[DFT (r2SCAN)] K3WO3F3 (#146) (remark: without LO-TO splitting): highest optical phonon frequency at Γ = 923 cm-1
[hybrid DFT (HSE06)] LuGa2Ge2 (I4/mmm): formation enthalpy = -0.13 eV/atom